Simulation summary

Within evGW0@r2SCAN, ordered W0.5Mo0.5Se0.75Te1.25 (space group Cm, #8) is found to have a theoretical smallest direct gap of 1.503 eV.
Within LDA (VWN), ScSeF (space group Pmmn, #59) is found to have a theoretical smallest direct gap of 1.387 eV.